First-principles data

optB88-vdW//rev-vdW-DF2 gives HF adsorbed on the Si-terminated NiSi2(111) surface (remark: the same calculation in rev-vdW-DF2 missed its lab check) an adsorption energy (negative if bound) of -0.21 eV.
ωB97M-V//r²SCAN+rVV10 gives the reaction O-H* + (O)2Zr(NMe2)2* → (O)3Zr(NMe2)* + HNMe2 (later ligand exchange; following O-H* + Zr(NMe2)4 → O-Zr(NMe2)3* + HNMe2 and then O-H* + O-Zr(NMe2)3* → (O)2Zr(NMe2)2* + HNMe2; the grafted Zr is bonded to two O of the surface) on amorphous SiO2 with 4.1×10¹⁴ OH/cm² (slab model with a 1.45 nm² lateral cell) (remark: not checked against measurements; one patch of a glass that a learned potential made) a reaction energy (to the separated products, at the best site found) of -0.01 eV.